DFT results

We ran DFT (r2SCAN) on V_Ni⁰ in rhombohedral Ni₃Pt₄ [R3] (28-atom cell, Pt-rich) and found that its energy of formation is 0.96 eV.